Calculated properties

Mg5CdSeTe5 (space group Cm) by PBEsol+D3(BJ) (remark: doubtful: it includes the strain energy of another functional's geometry) -> energy of mixing ΔE_mix (reference states: Cd6SeTe5 and Mg6SeTe5, both in space group Cm) 4.451 meV/atom